Calculated properties

With r2SCAN, we obtain for a neutral N interstitial in hcp Hf (space group #194) (36 atoms per supercell, pure elements as reference) a formation energy E_f of -4.46 eV.

Calculations on a neutral O interstitial in NiPd2Sc3 (space group #123) (24 atoms per supercell, pure elements as reference) with r²SCAN+rVV10 yield a formation energy E_f of -3.35 eV.